Calculated properties

| formula | case | theory | remark | result |
|---|---|---|---|---|
| non-crystalline InGaZnO<sub>4</sub> | O atom (bonded to 1 In and 2 Ga; 2.56 Å from the defect) at an O vacancy holding one H (charge +1; as H on metal; the missing O was bonded to 3 In and 1 Ga; nearest metals In at 2.2 Å, Ga at 2.3 Å, In at 2.3 Å, In at 2.7 Å and Ga at 3.6 Å) | r2SCAN meta-GGA | such values missed their lab check; a learned potential made the glass | ¹⁷O C_Q 5.22 MHz; electric field gradient asymmetry parameter 0.69 |
| In-Ga-Zn oxide (amorphous, 4:2:3 metal atomic ratio) | O atom (bonded to 2 In, 1 Ga and 1 Zn at 1.88 to 2.37 Å), defect-free, quenched sample 3 | HSE06 on r2SCAN geometries | such values missed their lab check; a learned potential made the glass | ¹⁷O C_Q -2.21 MHz |
| amorphous In-Ga-Zn oxide (In:Ga:Zn = 3:1:2) | O atom (bonded to 2 In and 1 Ga; 3.81 Å from the defect) at an O vacancy (charge +2; the missing O was bonded to 2 In and 1 Ga; nearest metals Ga at 2.4 Å, In at 2.6 Å, Ga at 3.2 Å, In at 3.3 Å and Zn at 3.4 Å) | LAK on r2SCAN geometries | such values missed their lab check; a learned potential made the glass; the sign means little, as η is near 1 | ¹⁷O C_Q 5.32 MHz |
| In-Ga-Zn oxide (amorphous, 2:1:1 metal atomic ratio) | O atom (bonded to 2 In and 2 Ga; 3.16 Å from the defect) at an O vacancy (charge +2; the missing O was bonded to 2 In, 1 Ga and 1 Zn; nearest metals In at 2.1 Å, Zn at 2.4 Å, Ga at 2.4 Å, In at 2.7 Å and In at 3.5 Å) | r2SCAN meta-GGA | such values missed their lab check; a learned potential made the glass; the structure isn't a minimum in HSE06 | ¹⁷O C_Q 2.72 MHz; electric field gradient asymmetry parameter 0.77 |